[HSE06, intrinsic part, bands filled at 300 K] TaPtSi (No. 62): spin Hall conductivity in HSE06 = 73 ħ/e S/cm, spin Hall conductivity in HSE06 with the spin along its own flow = 86 ħ/e S/cm
[HSE06, intrinsic part, bands filled at 300 K] Au2Sb (No. 164): spin Hall conductivity in HSE06 = 251 ħ/e S/cm, spin Hall conductivity in HSE06 with the spin along its own flow = 92 ħ/e S/cm
[HSE06, intrinsic part, bands filled at 300 K] pyrite-type PtBi2 (Pa-3): spin Hall conductivity in HSE06 = 616 ħ/e S/cm, spin Hall conductivity in HSE06 with the spin along its own flow = 91 ħ/e S/cm
[HSE06, intrinsic part, bands filled at 300 K] Bi5Se8 (No. 216) (remark: without its moments): spin Hall conductivity in HSE06 = -1 ħ/e S/cm, spin Hall conductivity in HSE06 with the spin along its own flow = 0 ħ/e S/cm
[HSE06, intrinsic part, bands filled at 300 K] NbO (Pm-3m): spin Hall conductivity in HSE06 = -32 ħ/e S/cm, spin Hall conductivity in HSE06 with the spin along its own flow = 0 ħ/e S/cm
[HSE06, intrinsic part, bands filled at 300 K] SbTe3 (No. 123): spin Hall conductivity in HSE06 = -27 ħ/e S/cm, spin Hall conductivity in HSE06 with the spin along its own flow = 44 ħ/e S/cm
[HSE06, intrinsic part, bands filled at 300 K] Hf2TiN2 (No. 12): spin Hall conductivity in HSE06 = -283 ħ/e S/cm, spin Hall conductivity in HSE06 with the spin along its own flow = 230 ħ/e S/cm
[HSE06, intrinsic part, bands filled at 300 K] BaSn3 (No. 194): spin Hall conductivity in HSE06 = -19 ħ/e S/cm, spin Hall conductivity in HSE06 with the spin along its own flow = 214 ħ/e S/cm
[HSE06, intrinsic part, bands filled at 300 K] Ta2ZnGa2Al3 (No. 115): spin Hall conductivity in HSE06 = -435 ħ/e S/cm, spin Hall conductivity in HSE06 with the spin along its own flow = 84 ħ/e S/cm
[HSE06, intrinsic part, bands filled at 300 K] Bi6NbO12 (No. 148): spin Hall conductivity in HSE06 = 25 ħ/e S/cm, spin Hall conductivity in HSE06 with the spin along its own flow = 38 ħ/e S/cm
[HSE06, intrinsic part, bands filled at 300 K] Ta2Si (No. 140): spin Hall conductivity in HSE06 = -1412 ħ/e S/cm, spin Hall conductivity in HSE06 with the spin along its own flow = 47 ħ/e S/cm
[HSE06, intrinsic part, bands filled at 300 K] Ag7Al3 (No. 12): spin Hall conductivity in HSE06 = 30 ħ/e S/cm, spin Hall conductivity in HSE06 with the spin along its own flow = 110 ħ/e S/cm
[HSE06, intrinsic part, bands filled at 300 K] mitrofanovite Pt3Te4 (No. 166): spin Hall conductivity in HSE06 = 121 ħ/e S/cm, spin Hall conductivity in HSE06 with the spin along its own flow = 125 ħ/e S/cm
[HSE06, intrinsic part, bands filled at 300 K] CaY2Te3 (P-3m1): spin Hall conductivity in HSE06 = -21 ħ/e S/cm, spin Hall conductivity in HSE06 with the spin along its own flow = 42 ħ/e S/cm